Computed values

Formula	Space group	Case	Method	Largest lasting moment of a d shell in the paramagnet [μB]	Largest instantaneous moment of a d shell [μB]	Mass enhancement of the quasiparticles
Y2CrMoCSi2	Cm	(010) surface plane, slab thickness = 3.7 Å	PBEsol+DMFT	0.582	2.025	1.205
Ti3VC2N2	C2/m	(010) surface plane, slab thickness = 4.5 Å	PBEsol+DMFT	0.160	1.740	1.169